DFT results

Crystal, Space group, Functional, Result
K6PdAs2, R-3m, r2SCAN+rVV10, computed min. direct gap 0.17 eV
Sc2S2IBr, Pmm2, r2SCAN+rVV10, electron effective mass me* along the b direction 1.2 m0; electron effective mass along a 2.7 m0; electron effective mass along c 5.4 m0
MnFe₂, Cmcm, r2SCAN, average partial charge on manganese by Bader partitioning 0.23 e; average partial charge on iron by Bader partitioning -0.12 e
Ca₂FeO₄, Cmce, r2SCAN+U, nearest-neighbour Fe–O distance 1.90 angstrom; nearest-neighbour Ca–O distance 2.26 angstrom